Simulation summary

We ran LAK + Boltzmann transport with a constant mean free path on LaCo2B2 in I4/mmm (at the r2SCAN equilibrium geometry) (remark: the same calculation in r2SCAN missed its lab check) and found that its ordinary RH (B ∥ a, B → 0, 295 K) is 0.622 ×10⁻¹⁰ m³/C, its initial slope dρ_H/dB of the ordinary Hall resistivity at 295 K for B ∥ c (negative if electron-like) is 5.30 ×10⁻¹⁰ m³/C and its direction-averaged ordinary low-field Hall coefficient RH at 295 K (negative for electrons) is 2.18 ×10⁻¹⁰ m³/C.

We ran LAK + Boltzmann transport with a constant relaxation time on ZrP in Fm-3m (r2SCAN structure) (remark: the same calculation in r2SCAN missed its lab check on Hall coefficients for a constant mean free path) and found that its ordinary Hall coefficient for ωcτ ≪ 1 at 295 K (RH < 0 for electrons) is -2.06 ×10⁻¹⁰ m³/C.

We ran HSE06 + Boltzmann transport with a constant relaxation time on cubic SrNbO3 (at the r2SCAN equilibrium geometry) (remark: the same calculation in r2SCAN missed its lab check on Hall coefficients for a constant mean free path) and found that its ordinary Hall coefficient for ωcτ ≪ 1 at 295 K (RH < 0 for electrons) is -3.03 ×10⁻¹⁰ m³/C.

When Bi2Nb3S6 in P6_3/mcm (at the r2SCAN equilibrium geometry) is calculated with r²SCAN with spin–orbit coupling + Boltzmann transport with a constant mean free path (remark: the same calculation in r2SCAN missed its lab check), the ordinary RH (B ∥ a, B → 0, 295 K) is 11.2 ×10⁻¹⁰ m³/C, the initial slope dρ_H/dB of the ordinary Hall resistivity at 295 K for B ∥ c (negative if electron-like) is 17.8 ×10⁻¹⁰ m³/C and the direction-averaged ordinary low-field Hall coefficient RH at 295 K (negative for electrons) is 13.4 ×10⁻¹⁰ m³/C.

We ran r²SCAN with spin–orbit coupling + Boltzmann transport with a constant mean free path on Y2Ni2Sn in Immm (r2SCAN structure, axes a < b < c) (remark: the same calculation in r2SCAN missed its lab check; a component's sign depends on the scattering that is assumed) and found that its ordinary RH (B ∥ a, B → 0, 295 K) is -2.31 ×10⁻¹⁰ m³/C, its ordinary low-field Hall coefficient RH for B ∥ b at 295 K (negative for electrons) is -3.78 ×10⁻¹⁰ m³/C, its initial slope dρ_H/dB of the ordinary Hall resistivity at 295 K for B ∥ c (negative if electron-like) is 0.878 ×10⁻¹⁰ m³/C and its direction-averaged ordinary low-field Hall coefficient RH at 295 K (negative for electrons) is -1.74 ×10⁻¹⁰ m³/C.

We ran LAK + Boltzmann transport with a constant mean free path on Ni3Sn2 in Pnma (r²SCAN geometry, b < a < c setting) (remark: the same calculation in r2SCAN missed its lab check) and found that its ordinary RH (B ∥ a, B → 0, 295 K) is 1.11 ×10⁻¹⁰ m³/C, its ordinary low-field Hall coefficient RH for B ∥ b at 295 K (negative for electrons) is 2.65 ×10⁻¹⁰ m³/C, its initial slope dρ_H/dB of the ordinary Hall resistivity at 295 K for B ∥ c (negative if electron-like) is -0.270 ×10⁻¹⁰ m³/C and its direction-averaged ordinary low-field Hall coefficient RH at 295 K (negative for electrons) is 1.16 ×10⁻¹⁰ m³/C.

We ran r²SCAN + Boltzmann transport with a constant mean free path on K2Mg5Sn3 in I4/mmm (at the r2SCAN equilibrium geometry) (remark: this method missed its lab check; a component's sign depends on the scattering that is assumed; the bands' parts of the mean Hall coefficient nearly cancel, so unequal scattering could change even its sign; so anisotropic that a polycrystal's value can lie far from the mean) and found that its ordinary RH (B ∥ a, B → 0, 295 K) is 14.5 ×10⁻¹⁰ m³/C, its initial slope dρ_H/dB of the ordinary Hall resistivity at 295 K for B ∥ c (negative if electron-like) is 40.0 ×10⁻¹⁰ m³/C and its direction-averaged ordinary low-field Hall coefficient RH at 295 K (negative for electrons) is 23.0 ×10⁻¹⁰ m³/C.

We ran r²SCAN + Boltzmann transport with a constant mean free path on La2Pd2Pb in P4/mbm (r2SCAN structure) (remark: this method missed its lab check; the mean Hall coefficient's sign depends on the scattering that is assumed; the bands' parts of the mean Hall coefficient nearly cancel, so unequal scattering could change even its sign) and found that its ordinary RH (B ∥ a, B → 0, 295 K) is 0.657 ×10⁻¹⁰ m³/C, its initial slope dρ_H/dB of the ordinary Hall resistivity at 295 K for B ∥ c (negative if electron-like) is -2.46 ×10⁻¹⁰ m³/C and its direction-averaged ordinary low-field Hall coefficient RH at 295 K (negative for electrons) is -0.383 ×10⁻¹⁰ m³/C.

We ran LAK + Boltzmann transport with a constant relaxation time on cobalt monoboride in Pnma (relaxed using the r2SCAN functional, b the shortest axis and a the longest) (remark: the same calculation in r2SCAN missed its lab check on Hall coefficients for a constant mean free path; it has a gap, or nearly one, in some functional, so may be no metal) and found that its ordinary RH (B ∥ a, B → 0, 295 K) is -52.1 ×10⁻¹⁰ m³/C, its ordinary low-field Hall coefficient RH for B ∥ b at 295 K (negative for electrons) is -60.8 ×10⁻¹⁰ m³/C, its initial slope dρ_H/dB of the ordinary Hall resistivity at 295 K for B ∥ c (negative if electron-like) is 5.37 ×10⁻¹⁰ m³/C and its direction-averaged ordinary low-field Hall coefficient RH at 295 K (negative for electrons) is -35.8 ×10⁻¹⁰ m³/C.

We ran HSE06 + Boltzmann transport with a constant relaxation time on HfOsSi in Ima2 (r2SCAN cell and atomic positions, with b > a > c) (remark: the same calculation in r2SCAN missed its lab check on Hall coefficients for a constant mean free path; so anisotropic that a polycrystal's value can lie far from the mean) and found that its ordinary RH (B ∥ a, B → 0, 295 K) is 1.71 ×10⁻¹⁰ m³/C, its ordinary low-field Hall coefficient RH for B ∥ b at 295 K (negative for electrons) is 10.7 ×10⁻¹⁰ m³/C, its initial slope dρ_H/dB of the ordinary Hall resistivity at 295 K for B ∥ c (negative if electron-like) is -1.53 ×10⁻¹⁰ m³/C and its direction-averaged ordinary low-field Hall coefficient RH at 295 K (negative for electrons) is 3.62 ×10⁻¹⁰ m³/C.

When Ta2Be in I4/mcm (at the r2SCAN equilibrium geometry) is calculated with PBEsol + Boltzmann transport with a constant mean free path (remark: the same calculation in r2SCAN missed its lab check), the ordinary RH (B ∥ a, B → 0, 295 K) is 1.81 ×10⁻¹⁰ m³/C, the initial slope dρ_H/dB of the ordinary Hall resistivity at 295 K for B ∥ c (negative if electron-like) is 3.86 ×10⁻¹⁰ m³/C and the direction-averaged ordinary low-field Hall coefficient RH at 295 K (negative for electrons) is 2.49 ×10⁻¹⁰ m³/C.

We ran PBEsol + Boltzmann transport with a constant mean free path on LaAuBi2 in P4/nmm (at the r2SCAN equilibrium geometry) (remark: the same calculation in r2SCAN missed its lab check; without dispersion, so weakly bound layers or chains may lie too far apart; may not be converged; so anisotropic that a polycrystal's value can lie far from the mean) and found that its ordinary RH (B ∥ a, B → 0, 295 K) is -0.974 ×10⁻¹⁰ m³/C, its initial slope dρ_H/dB of the ordinary Hall resistivity at 295 K for B ∥ c (negative if electron-like) is -0.740 ×10⁻¹⁰ m³/C and its direction-averaged ordinary low-field Hall coefficient RH at 295 K (negative for electrons) is -0.896 ×10⁻¹⁰ m³/C.

When LuAgSn in P63mc (r2SCAN structure) is calculated with LAK + Boltzmann transport with a constant mean free path (remark: the same calculation in r2SCAN missed its lab check; the mean Hall coefficient's sign depends on the scattering that is assumed; so anisotropic that a polycrystal's value can lie far from the mean), the ordinary RH (B ∥ a, B → 0, 295 K) is -18.4 ×10⁻¹⁰ m³/C, the initial slope dρ_H/dB of the ordinary Hall resistivity at 295 K for B ∥ c (negative if electron-like) is 0.323 ×10⁻¹⁰ m³/C and the direction-averaged ordinary low-field Hall coefficient RH at 295 K (negative for electrons) is -12.2 ×10⁻¹⁰ m³/C.

When delta-zirconium dihydride in Fm-3m (at the r2SCAN equilibrium geometry) is calculated with r²SCAN + Boltzmann transport with a constant mean free path (remark: this method missed its lab check; the lattice has imaginary phonons at 295 K in one or more functionals), the ordinary Hall coefficient for ωcτ ≪ 1 at 295 K (RH < 0 for electrons) is -1.43 ×10⁻¹⁰ m³/C.

We ran PBEsol + Boltzmann transport with a constant relaxation time on ScCo2Si2 in I4/mmm (r2SCAN structure) (remark: the same calculation in r2SCAN missed its lab check on Hall coefficients for a constant mean free path; a component's sign depends on the scattering that is assumed) and found that its ordinary RH (B ∥ a, B → 0, 295 K) is 5.47 ×10⁻¹⁰ m³/C, its initial slope dρ_H/dB of the ordinary Hall resistivity at 295 K for B ∥ c (negative if electron-like) is 4.36 ×10⁻¹⁰ m³/C and its direction-averaged ordinary low-field Hall coefficient RH at 295 K (negative for electrons) is 5.10 ×10⁻¹⁰ m³/C.

When LuB2C2 in P4/mbm (at the r2SCAN equilibrium geometry) is calculated with LAK + Boltzmann transport with a constant relaxation time (remark: the same calculation in r2SCAN missed its lab check on Hall coefficients for a constant mean free path), the ordinary RH (B ∥ a, B → 0, 295 K) is -2.34 ×10⁻¹⁰ m³/C, the initial slope dρ_H/dB of the ordinary Hall resistivity at 295 K for B ∥ c (negative if electron-like) is -2.85 ×10⁻¹⁰ m³/C and the direction-averaged ordinary low-field Hall coefficient RH at 295 K (negative for electrons) is -2.51 ×10⁻¹⁰ m³/C.

When La2IrIn8 in P4/mmm (at the r2SCAN equilibrium geometry) is calculated with HSE06 + Boltzmann transport with a constant relaxation time (remark: the same calculation in r2SCAN missed its lab check on Hall coefficients for a constant mean free path; so anisotropic that a polycrystal's value can lie far from the mean), the ordinary RH (B ∥ a, B → 0, 295 K) is -3.24 ×10⁻¹⁰ m³/C, the initial slope dρ_H/dB of the ordinary Hall resistivity at 295 K for B ∥ c (negative if electron-like) is -4.68 ×10⁻¹⁰ m³/C and the direction-averaged ordinary low-field Hall coefficient RH at 295 K (negative for electrons) is -3.72 ×10⁻¹⁰ m³/C.

We ran LAK + Boltzmann transport with a constant mean free path on Rh3Se8 in R-3 (at the r2SCAN equilibrium geometry) (remark: the same calculation in r2SCAN missed its lab check; so anisotropic that a polycrystal's value can lie far from the mean) and found that its ordinary RH (B ∥ a, B → 0, 295 K) is -17.0 ×10⁻¹⁰ m³/C, its initial slope dρ_H/dB of the ordinary Hall resistivity at 295 K for B ∥ c (negative if electron-like) is -12.6 ×10⁻¹⁰ m³/C and its direction-averaged ordinary low-field Hall coefficient RH at 295 K (negative for electrons) is -15.5 ×10⁻¹⁰ m³/C.

We ran PBEsol + Boltzmann transport with a constant relaxation time on Pd3S in Cmcm (relaxed using the r2SCAN functional, b the shortest axis and a the longest) (remark: the same calculation in r2SCAN missed its lab check on Hall coefficients for a constant mean free path; the mean Hall coefficient's sign depends on the scattering that is assumed; so anisotropic that a polycrystal's value can lie far from the mean) and found that its ordinary RH (B ∥ a, B → 0, 295 K) is -7.66 ×10⁻¹⁰ m³/C, its ordinary low-field Hall coefficient RH for B ∥ b at 295 K (negative for electrons) is 2.35 ×10⁻¹⁰ m³/C, its initial slope dρ_H/dB of the ordinary Hall resistivity at 295 K for B ∥ c (negative if electron-like) is -0.422 ×10⁻¹⁰ m³/C and its direction-averaged ordinary low-field Hall coefficient RH at 295 K (negative for electrons) is -1.91 ×10⁻¹⁰ m³/C.

When PdP3 in Im-3 (r2SCAN structure) is calculated with HSE06 + Boltzmann transport with a constant mean free path (remark: the same calculation in r2SCAN missed its lab check), the ordinary Hall coefficient for ωcτ ≪ 1 at 295 K (RH < 0 for electrons) is 5.38 ×10⁻¹⁰ m³/C.

We ran LAK + Boltzmann transport with a constant mean free path on Lu6MoSb2 in P-62m (at the r2SCAN equilibrium geometry) (remark: the same calculation in r2SCAN missed its lab check; without dispersion, so weakly bound layers or chains may lie too far apart; a component's sign depends on the scattering that is assumed; so anisotropic that a polycrystal's value can lie far from the mean) and found that its ordinary RH (B ∥ a, B → 0, 295 K) is -66.2 ×10⁻¹⁰ m³/C, its initial slope dρ_H/dB of the ordinary Hall resistivity at 295 K for B ∥ c (negative if electron-like) is 33.3 ×10⁻¹⁰ m³/C and its direction-averaged ordinary low-field Hall coefficient RH at 295 K (negative for electrons) is -33.0 ×10⁻¹⁰ m³/C.

When HfPtAl in P-62m (r2SCAN structure) is calculated with r²SCAN with spin–orbit coupling + Boltzmann transport with a constant relaxation time (remark: the same calculation in r2SCAN missed its lab check on Hall coefficients for a constant mean free path; so anisotropic that a polycrystal's value can lie far from the mean), the ordinary RH (B ∥ a, B → 0, 295 K) is 5.59 ×10⁻¹⁰ m³/C, the initial slope dρ_H/dB of the ordinary Hall resistivity at 295 K for B ∥ c (negative if electron-like) is 13.9 ×10⁻¹⁰ m³/C and the direction-averaged ordinary low-field Hall coefficient RH at 295 K (negative for electrons) is 8.35 ×10⁻¹⁰ m³/C.

We ran LAK + Boltzmann transport with a constant relaxation time on YCu2Ge2 in I4/mmm (at the r2SCAN equilibrium geometry) (remark: the same calculation in r2SCAN missed its lab check on Hall coefficients for a constant mean free path) and found that its ordinary RH (B ∥ a, B → 0, 295 K) is 1.05 ×10⁻¹⁰ m³/C, its initial slope dρ_H/dB of the ordinary Hall resistivity at 295 K for B ∥ c (negative if electron-like) is -0.059 ×10⁻¹⁰ m³/C and its direction-averaged ordinary low-field Hall coefficient RH at 295 K (negative for electrons) is 0.682 ×10⁻¹⁰ m³/C.

When RhIn3 in P4_2/mnm (at the r2SCAN equilibrium geometry) is calculated with r²SCAN + Boltzmann transport with a constant relaxation time (remark: this method missed its lab check on Hall coefficients for a constant mean free path; a component's sign depends on the scattering that is assumed), the ordinary RH (B ∥ a, B → 0, 295 K) is -3.88 ×10⁻¹⁰ m³/C, the initial slope dρ_H/dB of the ordinary Hall resistivity at 295 K for B ∥ c (negative if electron-like) is -20.0 ×10⁻¹⁰ m³/C and the direction-averaged ordinary low-field Hall coefficient RH at 295 K (negative for electrons) is -9.24 ×10⁻¹⁰ m³/C.

When RhSn2 in Cmce (relaxed using the r2SCAN functional, b the shortest axis and a the longest) is calculated with r²SCAN + Boltzmann transport with a constant relaxation time (remark: this method missed its lab check on Hall coefficients for a constant mean free path; so anisotropic that a polycrystal's value can lie far from the mean), the ordinary RH (B ∥ a, B → 0, 295 K) is -2.12 ×10⁻¹⁰ m³/C, the ordinary low-field Hall coefficient RH for B ∥ b at 295 K (negative for electrons) is 7.69 ×10⁻¹⁰ m³/C, the initial slope dρ_H/dB of the ordinary Hall resistivity at 295 K for B ∥ c (negative if electron-like) is 5.71 ×10⁻¹⁰ m³/C and the direction-averaged ordinary low-field Hall coefficient RH at 295 K (negative for electrons) is 3.76 ×10⁻¹⁰ m³/C.

When CsCl-type LiPb is calculated with RPBE + Boltzmann transport with electron-phonon scattering (remark: the same calculation in r2SCAN missed its lab check on Hall coefficients for a constant mean free path; the lattice has imaginary phonons at 295 K in one or more functionals; may not be converged; the phonons aren't converged), the ordinary Hall coefficient for ωcτ ≪ 1 at 295 K (RH < 0 for electrons) is -0.096 ×10⁻¹⁰ m³/C and the lattice-scattering-limited Hall mobility at 295 K is 0.63 cm2/V·s.

When Mg4Rh7P6 in Im-3m (at the r2SCAN equilibrium geometry) is calculated with LAK + Boltzmann transport with a constant mean free path (remark: the same calculation in r2SCAN missed its lab check), the ordinary Hall coefficient for ωcτ ≪ 1 at 295 K (RH < 0 for electrons) is 10.8 ×10⁻¹⁰ m³/C.

When RbAu3Ga2 in Pnma (relaxed using the r2SCAN functional, b the shortest axis and a the longest) is calculated with PBEsol + Boltzmann transport with a constant mean free path (remark: the same calculation in r2SCAN missed its lab check; so anisotropic that a polycrystal's value can lie far from the mean), the ordinary RH (B ∥ a, B → 0, 295 K) is -9.86 ×10⁻¹⁰ m³/C, the ordinary low-field Hall coefficient RH for B ∥ b at 295 K (negative for electrons) is 24.0 ×10⁻¹⁰ m³/C, the initial slope dρ_H/dB of the ordinary Hall resistivity at 295 K for B ∥ c (negative if electron-like) is 1.40 ×10⁻¹⁰ m³/C and the direction-averaged ordinary low-field Hall coefficient RH at 295 K (negative for electrons) is 5.18 ×10⁻¹⁰ m³/C.

We ran PBEsol + Boltzmann transport with a constant relaxation time on Zr5AgPb3 in P6_3/mcm (at the r2SCAN equilibrium geometry) (remark: the same calculation in r2SCAN missed its lab check on Hall coefficients for a constant mean free path; the mean Hall coefficient's sign depends on the scattering that is assumed; so anisotropic that a polycrystal's value can lie far from the mean) and found that its ordinary RH (B ∥ a, B → 0, 295 K) is -4.60 ×10⁻¹⁰ m³/C, its initial slope dρ_H/dB of the ordinary Hall resistivity at 295 K for B ∥ c (negative if electron-like) is 10.4 ×10⁻¹⁰ m³/C and its direction-averaged ordinary low-field Hall coefficient RH at 295 K (negative for electrons) is 0.386 ×10⁻¹⁰ m³/C.

We ran LAK + Boltzmann transport with a constant relaxation time on RbAu5 in P6/mmm (at the r2SCAN equilibrium geometry) (remark: the same calculation in r2SCAN missed its lab check on Hall coefficients for a constant mean free path; a component's sign depends on the scattering that is assumed) and found that its ordinary RH (B ∥ a, B → 0, 295 K) is 0.395 ×10⁻¹⁰ m³/C, its initial slope dρ_H/dB of the ordinary Hall resistivity at 295 K for B ∥ c (negative if electron-like) is -2.08 ×10⁻¹⁰ m³/C and its direction-averaged ordinary low-field Hall coefficient RH at 295 K (negative for electrons) is -0.429 ×10⁻¹⁰ m³/C.

When Pd3B in Pnma (r2SCAN cell and atomic positions, with b > a > c) is calculated with r²SCAN + Boltzmann transport with a constant relaxation time (remark: this method missed its lab check on Hall coefficients for a constant mean free path), the ordinary RH (B ∥ a, B → 0, 295 K) is 0.642 ×10⁻¹⁰ m³/C, the ordinary low-field Hall coefficient RH for B ∥ b at 295 K (negative for electrons) is 0.542 ×10⁻¹⁰ m³/C, the initial slope dρ_H/dB of the ordinary Hall resistivity at 295 K for B ∥ c (negative if electron-like) is -4.62 ×10⁻¹⁰ m³/C and the direction-averaged ordinary low-field Hall coefficient RH at 295 K (negative for electrons) is -1.15 ×10⁻¹⁰ m³/C.

When Ca2Pt2Cd in Immm (r2SCAN-relaxed structure, a < b < c) is calculated with r²SCAN + Boltzmann transport with a constant mean free path (remark: this method missed its lab check), the ordinary RH (B ∥ a, B → 0, 295 K) is -0.872 ×10⁻¹⁰ m³/C, the ordinary low-field Hall coefficient RH for B ∥ b at 295 K (negative for electrons) is -2.14 ×10⁻¹⁰ m³/C, the initial slope dρ_H/dB of the ordinary Hall resistivity at 295 K for B ∥ c (negative if electron-like) is -1.31 ×10⁻¹⁰ m³/C and the direction-averaged ordinary low-field Hall coefficient RH at 295 K (negative for electrons) is -1.44 ×10⁻¹⁰ m³/C.